Computed values

PBE run on PtPd2 (I4/mmm), +1% strain applied along the [100] axis finished: atomic volume = 15 A^3/atom
PBEsol run on Zr2HfN3 (Immm), lattice parameters set to Zr2TiN3 values finished: average DOS within approximately ±0.2 eV of the Fermi level = 0.308 states/eV per atom